Relaxed structures from a DFT study of Ca on Al's site next to Hf on Al's site in Al2O3 (R-3c)

They can include metastable forms, forms that only their symmetry keeps from distorting, and reference structures, such as a clean host or a free molecule. Many lattices were held, and may come from another functional. Learned potentials proposed many of the starting structures, and made any amorphous part.

A supercell with the defect (74 Al, 1 Ca, 1 Hf and 114 O atoms, charge -2), relaxed in r2SCAN:
190
Lattice="4.7596 10.9917 -4.3321 7.1393 -9.6178 -4.3321 -11.8989 -1.374 -4.3321" pbc="T T T"
Al -0.004 -0.001 -11.055
Al -0.013 -2.736 -10.586
Al -2.379 1.355 -10.564
Al 2.369 1.366 -10.596
O -3.117 -5.386 -9.769
O -0.917 -4.136 -9.785
O -3.103 -2.864 -9.762
O 1.641 -2.842 -9.753
O -0.73 -1.258 -9.751
O 4.015 -1.258 -9.754
O -0.716 1.275 -9.764
O -3.312 -0.006 -9.743
O 1.452 0 -9.745
O 6.168 -0.027 -9.661
O 4.004 1.261 -9.718
O -3.114 2.849 -9.742
O 1.646 2.819 -9.735
O -0.932 4.1 -9.75
O -3.14 5.359 -9.739
Al -4.765 -5.503 -8.919
Al 0.004 -5.466 -8.91
Al 2.373 -1.363 -8.903
Al 7.141 -1.39 -8.889
Al -0.006 2.736 -8.904
Al 4.746 2.746 -8.893
Al -4.77 2.751 -8.888
Al -2.442 6.849 -8.904
Al -2.378 -1.377 -8.808
Al -4.756 -8.247 -8.421
Al -2.385 -4.123 -8.435
Al 2.38 -4.088 -8.425
Al -4.762 -0.004 -8.412
Al -0.009 0.003 -8.42
Al 4.75 -0.007 -8.399
Al 9.539 0.015 -8.419
Al -2.387 4.117 -8.416
Al 2.372 4.073 -8.426
Al -4.788 8.25 -8.421
O -4.076 -4.293 -7.658
O -1.585 -2.691 -7.669
O -3.929 -1.427 -7.675
O -1.641 -0.033 -7.651
O -3.857 -9.627 -7.588
O -6.405 -8.358 -7.574
O -1.731 -8.333 -7.602
O -4.045 -6.778 -7.581
O 0.706 -6.73 -7.571
O -6.24 -5.53 -7.6
O -1.477 -5.496 -7.578
O 3.322 -5.396 -7.553
O 0.734 -4.225 -7.592
O 5.513 -4.198 -7.587
O -6.439 -2.664 -7.616
O 3.12 -2.615 -7.591
O 7.878 -2.63 -7.592
O 0.944 -1.369 -7.588
O 5.681 -1.381 -7.565
O 10.435 -1.374 -7.597
O -6.412 -0.114 -7.577
O 3.114 -0.109 -7.571
O 7.874 -0.11 -7.585
O -4.048 1.513 -7.588
O 0.746 1.479 -7.578
O 5.493 1.491 -7.574
O 10.261 1.489 -7.556
O 3.308 2.737 -7.571
O 8.061 2.748 -7.564
O -6.233 2.768 -7.596
O -1.437 2.76 -7.596
O -4.05 4.035 -7.601
O 0.734 3.988 -7.571
O 5.487 4.013 -7.566
O -6.413 5.615 -7.589
O -1.668 5.592 -7.558
O 3.121 5.556 -7.591
O 0.932 6.765 -7.565
O -3.849 6.88 -7.589
O -6.428 8.13 -7.583
O -1.631 8.125 -7.574
O -4.086 9.712 -7.567
Al -4.784 -2.804 -6.815
Al -0.002 -2.738 -6.754
Al -2.37 1.397 -6.767
Al -7.144 -6.882 -6.729
Al -2.402 -6.876 -6.736
Al 2.384 -6.784 -6.726
Al 4.762 -2.739 -6.735
Al 9.522 -2.74 -6.738
Al -7.133 1.388 -6.747
Al 2.388 1.366 -6.728
Al 7.144 1.369 -6.713
Al -4.764 5.507 -6.739
Al -0.007 5.465 -6.723
Al 4.76 5.49 -6.736
Al -2.413 9.621 -6.733
Al -4.77 -5.524 -6.266
Al -0.01 -5.499 -6.269
Al 4.778 -5.487 -6.26
Al -7.139 -1.374 -6.258
Al 2.379 -1.387 -6.25
Al -9.531 2.762 -6.271
Al 0.024 2.752 -6.26
Al -2.367 6.891 -6.264
Al 2.377 6.861 -6.278
Al 7.13 6.862 -6.256
Al 7.145 -1.371 -6.246
Al 4.769 2.749 -6.25
Al -4.738 2.761 -6.226
Al 2.414 -9.63 -5.956
Ca -2.462 -1.422 -5.904
O -3.466 -3.23 -5.544
O -5.516 -1.644 -5.456
O -7.943 0.13 -5.498
O -3.041 2.832 -5.497
O 1.632 8.369 -5.455
O 1.647 -8.098 -5.359
O 6.416 -8.127 -5.418
O -0.919 -6.889 -5.42
O 3.855 -6.83 -5.368
O -3.115 -5.719 -5.41
O 1.648 -5.604 -5.41
O 6.42 -5.606 -5.416
O -5.624 -4.144 -5.432
O -0.716 -4.026 -5.426
O 4.054 -4.012 -5.408
O 1.545 -2.808 -5.424
O 6.216 -2.752 -5.428
O -8.086 -2.742 -5.41
O -10.263 -1.488 -5.405
O -0.433 -1.508 -5.364
O 4.029 -1.491 -5.421
O 1.7 0.127 -5.405
O 6.385 0.114 -5.446
O -3.124 0.483 -5.384
O -10.449 1.379 -5.425
O -0.849 1.41 -5.401
O 3.857 1.38 -5.408
O -5.789 1.494 -5.416
O 1.673 2.645 -5.416
O 6.406 2.639 -5.407
O -7.926 2.688 -5.412
O 4.033 4.233 -5.419
O -5.481 4.264 -5.414
O -0.698 4.254 -5.411
O 1.476 5.496 -5.404
O 6.21 5.493 -5.419
O -3.306 5.558 -5.415
O -0.724 6.76 -5.411
O 4.026 6.751 -5.419
O 6.407 8.344 -5.406
O 3.841 9.603 -5.426
O 4.103 -9.715 -5.324
Al -2.358 -4.234 -4.585
Al 2.411 -4.144 -4.569
Al -9.537 -0.007 -4.581
Al 0.059 0.016 -4.558
Al 4.762 -0.014 -4.576
Al 2.394 4.127 -4.575
Al -2.368 4.212 -4.579
Al 4.754 8.237 -4.577
Al 4.787 -8.209 -4.542
Al -4.752 -2.966 -4.21
Hf -4.761 -0.027 -4.196
Al 2.38 -6.871 -4.071
Al 0.069 -2.754 -4.093
Al 4.754 -2.769 -4.097
Al 2.408 1.383 -4.086
Al -7.253 1.455 -4.138
Al -2.312 1.519 -4.133
Al 0.023 5.501 -4.091
Al 4.758 5.503 -4.093
O -3.624 -1.639 -3.718
O -1.573 -2.931 -3.257
O -6.614 0.021 -3.344
O -1.44 0.015 -3.266
O 3.307 -0.009 -3.257
O -3.89 1.636 -3.307
O 3.116 2.881 -3.264
O 3.107 5.396 -3.263
O 3.108 -5.393 -3.239
O 0.943 -4.14 -3.245
O 3.118 -2.871 -3.233
O 0.768 -1.262 -3.204
O 0.758 1.271 -3.239
O -1.589 2.936 -3.249
O 0.935 4.128 -3.25
Al -2.373 -1.406 -2.462
Al 2.395 -1.376 -2.394
Al 0.024 2.756 -2.4
Al -0.004 -0.009 -1.927
